{"formula": "Cs2ReH9", "sg": "P-62m", "xc": "r²SCAN shifted to the HSE06 gap", "RI (long-wavelength limit)": 1.70, "optical dielectric constant": 2.90, "n(589 nm)": 1.73, "long-wavelength birefringence": 0.008, "birefringence (λ = 589 nm)": 0.008, "constringence": 39}
{"formula": "AcAgF8Hg2", "sg": "I-4m2, tetragonal", "xc": "r²SCAN shifted to the HSE06 gap", "RI (long-wavelength limit)": 1.67, "optical dielectric constant": 2.79, "n(589 nm)": 1.69, "long-wavelength birefringence": 0.002, "birefringence (λ = 589 nm)": 0.003, "direct absorption onset at α = 1 μm⁻¹ [eV]": 3.61}
{"formula": "C4H12AgNS5", "sg": "Cc, monoclinic", "xc": "r²SCAN+rVV10 shifted to the HSE06 gap", "RI (long-wavelength limit)": 1.96, "optical dielectric constant": 3.85, "n(589 nm)": 2.05, "long-wavelength birefringence": 0.162, "birefringence (λ = 589 nm)": 0.234, "constringence": 12}
{"formula": "Ag2F6InNa", "sg": "P2_1/c, monoclinic", "xc": "r²SCAN shifted to the HSE06 gap", "RI (long-wavelength limit)": 1.57, "optical dielectric constant": 2.46, "n(589 nm)": 1.58, "long-wavelength birefringence": 0.004, "birefringence (λ = 589 nm)": 0.005, "constringence": 52}